DFT results

According to RPBE on rescaled r²SCAN geometries, B bound to the Al vacancy in Al₃Ti (I4/mmm, tetragonal) (most favorable of the nonequivalent Al sites, B surrounded by 4 Ti and 8 Al, counting the cost of creating the vacancy, B supplied by B₂H₆ with H₂ evolution, Al chemical potential from its elemental phase) (remark: not checked against measurements) has a solution energy (without zero-point energy) of 1.80 eV and a solution energy (with zero-point energy from r2SCAN) of 1.41 eV.
At the RPBE on rescaled r²SCAN geometries level, C at an interstitial site (Cᵢ) in Rh (Fm3̄m, cubic) (lowest-energy site, C coordinated by 6 Rh, C from CH₄ with H₂ released) (remark: the same calculation in r2SCAN missed its lab check on heats of solution) shows a solution energy (without zero-point energy) of 2.22 eV and a solution energy (with zero-point energy from r2SCAN) of 1.67 eV.
According to r²SCAN, Si at an interstitial site (Siᵢ) in Ta (Im3̄m, cubic) (remark: not checked against measurements) has a solution energy (against bulk Si) of 2.22 eV.
At the r²SCAN on r²SCAN+rVV10 geometries level, one Ne atom in a-SiBCN containing 8 at.% H (Si₂₈B₂₄N₅₄C₈H₁₀ cell) (lowest-energy site in one cell, centered 2.47 Å from the nearest atom of the pristine glass, shortest contact Ne–H 2.49 Å) (remark: not checked against measurements; the glass is a bond-switching model) shows a solution energy (from the free gas, negative if bound) of -0.06 eV.
According to RPBE on r²SCAN geometries, a Co-for-Zr substitution (CoZr) in NZr (Fm3̄m, cubic) (remark: not checked against measurements) has a solution energy (against bulk Co and bulk Zr) of 3.76 eV.
According to r²SCAN on r²SCAN+rVV10 geometries, one CH4 molecule in a-Si₄O₅N₂ (lowest-energy site in one cell, centered 3.24 Å from the nearest atom of the pristine glass, shortest contact H–O 2.46 Å) (remark: not checked against measurements; a learned potential made the glass) has a solution energy (from the free gas, negative if bound) of -0.02 eV.
According to r²SCAN on r²SCAN+rVV10 geometries, one H2 molecule in a-Al₃O₃N (lowest-energy site in one cell, centered 2.11 Å from the nearest atom of the pristine glass, shortest contact H–Al 2.10 Å) (remark: not checked against measurements; a learned potential made the glass; for the intact gas, which may also react with the glass) has a solution energy (from the free gas, negative if bound) of 0.45 eV.
At the r²SCAN+rVV10 on r²SCAN geometries level, an additional molybdenum atom in the amorphous Si₄O₅N₂ matrix (charge q = +3, E_F − E_VBM = E_g/2, mean of the per-cell minimum-energy sites) (remark: not checked against measurements; a learned potential made the glass) shows a solution energy (against bulk Mo) of 6.88 eV and a solution energy (against a free Mo atom) of 0.89 eV.
According to PBEsol on r²SCAN geometries, Si on N's site in Mo2N (I41/amd) (rich limits set by the pure elements or spontaneous vacancies, ignoring other compounds) (remark: not checked against measurements; the host's order may not be its lowest; the perfect host can distort, which makes this less sure) has a solution energy (Mo-rich, Si from bulk Si) of 3.67 eV and a solution energy (N-rich, Si from bulk Si) of 4.27 eV.
At the PBEsol on r²SCAN geometries level, an Al substitutional (AlCu) in Cu (Fm3̄m, cubic) (remark: not checked against measurements) shows a solution energy (against bulk Al) of -0.69 eV.
At the r²SCAN+rVV10 level, one HCl molecule in a-SiO₂ (lowest-energy site in one cell, centered 3.03 Å from the nearest atom of the pristine glass, shortest contact H–O 1.90 Å) (remark: not checked against measurements; a learned potential made the glass) shows a solution energy (from the free gas, negative if bound) of -0.46 eV and a zero-point correction to the solution energy of 0.06 eV.
At the PBEsol on r²SCAN geometries level, an additional rhodium atom in the amorphous Ni₅₅W₄₅ matrix (inserted into the largest voids, then relaxed, average over sites) (remark: not checked against measurements; a learned potential made the glass) shows a solution energy (against bulk Rh) of -0.27 eV.